{"compound": "ZnBeO2", "space_group": "I-42d", "system": "(110) surface, 7.6-Å-thick slab", "method": "GGA-PBE", "average nearest-neighbour interatomic distance [Å]": 1.688, "distance between the top and bottom atomic planes of the slab [Å]": 6.411, "smallest interatomic separation [Å]": 1.534}